crystal & system & theory & remark & minimum Hf–O bond length [Å] & longest Hf-O bond distance [Å] & bond length d(Hf-H) [Å] \\
\hline
bare monoclinic HfO2(001) & surface Hf atom (bonded to 6 O and H; 1.2 Å below the adsorbate-free surface's top heavy atom) beside reacted B2H6 (split into BH2 (on Hf and O) and BH4 (on Hf)), coverage 0.95 per nm² & r²SCAN+rVV10 & the surface is metastable, as it has a lower form; other products may be lower & 2.00 & 2.32 & 2.31 \\